With r2SCAN+rVV10, we obtain for hexagonal strontium oxide (P63/mmc, #194) a magnetization M of 0.0 μB/atom.